Simulation summary

PET-OMAD-S (machine-learned potential) predicts that GaAl5P3Sb3 (Pmm2) (remark: without LO-TO splitting) has a highest optical phonon frequency at Γ of 415 cm⁻¹. PBEsol gives NiCuCoAl (#47) a Poisson's ratio from the Hill-averaged bulk and shear moduli of 0.336, a polycrystalline P-wave velocity of 6.049 km/s, a polycrystalline shear wave velocity of 3.010 km/s and a θD from elastic constants of 450.5 K. HSE06+BSE gives CaSiTeO6 (#188) a binding energy of the lowest Q = 0 exciton of 1.200 eV, an energy of the first bright exciton of 4.746 eV and a real part of the complex refractive index at 589 nm with excitonic effects of 1.890. PET-MAD-S 1.6+D3(BJ) (machine-learned potential) gives GeTeI (#2) a highest Γ-point phonon frequency of the simulation cell of 273.6 cm⁻¹. PBEsol predicts that Cu2HgSnSe3Te (Cm) (-1.5% biaxial strain in the (010) plane) has a DOS within ~0.2 eV of EF of 0.093 states/eV per atom, a ΔE vs. the undeformed cell of 3.345 meV atom⁻¹ and an average in-plane normal stress (+ tensile, − compressive) of -1.401 GPa. OFR2 gives BiNa2Cs (#59) (at 3 GPa) a cell volume per atom of 29.2 Å^3/atom. TPSSh predicts that BaSb2Al2O7 (R32) (-1.2% uniaxial strain along [11-20]) has a theoretical direct band gap of 4.376 eV. LDA (VWN) predicts that GdHBr2 (#194) has a magnetization M of 1.75 μ_B/atom. HSE06 gives Sc2SbBi (P63/mmc) (at 4 GPa) (remark: without LO-TO splitting) a highest optical phonon frequency at Γ of 276 cm⁻¹. HSE12 gives NiPt2Co (#10) (-1.2% biaxial strain in the (001) plane) a cell volume per atom of 13.5 Å^3/atom. r²SCAN gives SnMnBaSb (#63) a cell volume per atom of 30.2 Å^3/atom. HSE06 gives RhV (#221) (on the lattice of VCo) (remark: doubtful; without LO-TO splitting) a highest optical phonon frequency at Γ of 261 cm⁻¹.